DFT results

DFT-r2SCAN run on WFeB (Pnma) finished: volume = 10 Å³/atom
DFT-r2SCAN run on B2 PdCu finished: mean ε2 of the transitions between bands from 800 to 2500 nm = 22.9, mean absorption of a small sphere in water from 700 to 1350 nm = 5.6 μm² per μm³, mean absorption of a small sphere in water from 400 to 700 nm = 19.0 μm² per μm³